Calculated properties

DFT (r2SCAN) predicts that Li10Sc3TeBr17 [I-4c2, tetragonal] has a density of 3.61 g/cm^3 and an energy of cohesion of 3.47 eV per atom.
DFT (r2SCAN) gives NaLi2AsS4 [I-42m, tetragonal] a density of 2.37 g/cm^3, a decomposition energy (negative if stable) of -14 meV/atom and an energy of cohesion of 3.32 eV per atom.
DFT (r2SCAN) predicts that Y2PdH2 [I4/mmm, tetragonal] has a density of 6.10 g/cm^3, an energy of cohesion of 4.21 eV per atom and an electronic density of states at the Fermi level N(EF) of 0.395 per eV per atom.
r2SCAN+rVV10 predicts that BiSnTe4 [P-3m1] has a density of 6.88 g/cm^3, a decomposition energy (negative if stable) of 45 meV/atom, an energy of cohesion of 2.84 eV per atom and an electronic density of states at the Fermi level N(EF) of 0.02 per eV per atom.
DFT (r2SCAN) gives LiPd2Al4 [R-3m, rhombohedral] a density of 5.08 g/cm^3, a decomposition energy (negative if stable) of -3 meV/atom, an energy of cohesion of 4.12 eV per atom and an electronic density of states at the Fermi level N(EF) of 0.29 per eV per atom.
DFT (r2SCAN) predicts that Mg5Rh8As3 [Pm-3m, cubic] has a density of 8.54 g/cm^3, a decomposition energy (negative if stable) of 93 meV/atom, an energy of cohesion of 4.31 eV per atom and an electronic density of states at the Fermi level N(EF) of 0.70 per eV per atom.
DFT (PBEsol) gives TiRh2As [Fm-3m, cubic] a density of 9.52 g/cm^3 and an electronic density of states at the Fermi level N(EF) of 1.30 per eV per atom.
r2SCAN+rVV10 predicts that MgGePCl3 [Pm, monoclinic] has a density of 2.64 g/cm^3, a decomposition energy (negative if stable) of 40 meV/atom and an energy of cohesion of 3.56 eV per atom.
r2SCAN+rVV10 predicts that CdIn2Se4 [I-42m, tetragonal] has a density of 5.50 g/cm^3, a decomposition energy (negative if stable) of -23 meV/atom and an energy of cohesion of 3.20 eV per atom. Measurements on CdIn2Se4 (tetragonal pseudocubic, P-42m) find a density of 5.54 g/cm³.
DFT (r2SCAN) gives HfNb2BiH [Ama2, orthorhombic] a density of 11.47 g/cm^3, a decomposition energy (negative if stable) of 90 meV/atom, an energy of cohesion of 4.91 eV per atom and an electronic density of states at the Fermi level N(EF) of 0.29 per eV per atom.
DFT (r2SCAN) gives BaPo2 [P4_2/mnm, tetragonal] a density of 5.91 g/cm^3, a decomposition energy (negative if stable) of 458 meV/atom and an energy of cohesion of 2.93 eV per atom.
r2SCAN+rVV10 predicts that LiSrP [P4/nmm] has a density of 3.23 g/cm^3, a decomposition energy (negative if stable) of -67 meV/atom and an energy of cohesion of 3.53 eV per atom.
DFT (PBEsol) predicts that Ca3SiBr3 [Pm-3m, cubic] has a density of 3.17 g/cm^3 and an electronic density of states at the Fermi level N(EF) of 0.59 per eV per atom.
DFT (r2SCAN) gives CaCd3 [P63/mmc] a density of 6.46 g/cm^3, an energy of cohesion of 1.60 eV per atom and an electronic density of states at the Fermi level N(EF) of 0.374 per eV per atom.
r2SCAN+rVV10 gives PdBiPo [P2_13, cubic] a density of 11.09 g/cm^3, a decomposition energy (negative if stable) of -10 meV/atom, an energy of cohesion of 3.41 eV per atom and an electronic density of states at the Fermi level N(EF) of 0.45 per eV per atom.
DFT (r2SCAN) gives TiMoH4 [R-3m, rhombohedral] a density of 5.78 g/cm^3, a decomposition energy (negative if stable) of 23 meV/atom, an energy of cohesion of 3.53 eV per atom and an electronic density of states at the Fermi level N(EF) of 0.38 per eV per atom.
DFT (r2SCAN) gives Sm4Mn2Sb3O4 [I4/mmm, tetragonal] a density of 7.08 g/cm^3, a decomposition energy (negative if stable) of 11 meV/atom and an electronic density of states at the Fermi level N(EF) of 0.15 per eV per atom.
r2SCAN+rVV10 gives Rb3TlCl4 [R-3m] a density of 3.64 g/cm^3 and an energy of cohesion of 3.26 eV per atom.
DFT (PBEsol) predicts that NaZr2N3 [C2/m, monoclinic] has a density of 5.62 g/cm^3.
DFT (PBEsol) gives WBeB [I4_1md, tetragonal] a density of 12.30 g/cm^3 and an electronic density of states at the Fermi level N(EF) of 0.33 per eV per atom.
r2SCAN+rVV10 predicts that Hf3Zr9O4 [R32, rhombohedral] has a density of 8.37 g/cm^3, a decomposition energy (negative if stable) of 4 meV/atom, an energy of cohesion of 6.87 eV per atom and an electronic density of states at the Fermi level N(EF) of 0.34 per eV per atom.
r2SCAN+rVV10 gives RbAg2VS4 [Ama2, orthorhombic] a density of 3.93 g/cm^3, a decomposition energy (negative if stable) of 10 meV/atom and an energy of cohesion of 3.84 eV per atom.
DFT (r2SCAN) gives Sn2Ta2O7 [Cc, monoclinic] a density of 7.71 g/cm^3 and an energy of cohesion of 6.26 eV per atom. Experiment gives Sn2Ta2O7 (sukulaite, Fd-3m) a density of 8.33 g/cm³ (synthetic).
DFT (r2SCAN) predicts that ZrSn2O6 [P-31m] has a density of 6.41 g/cm^3, a decomposition energy (negative if stable) of 99 meV/atom and an energy of cohesion of 5.64 eV per atom.